Simulation summary

- Na₂ZnSiSe₄ (space group I-4): MS2 (remark: doubtful: it includes the strain energy of another functional's geometry) formation energy from the elements -0.83 eV atom⁻¹
- Hf3Si3N8 (space group R3), +3% biaxial strain in the (0001) plane: AM05 hole eff. mass (directional harmonic avg.) 1.692 m_e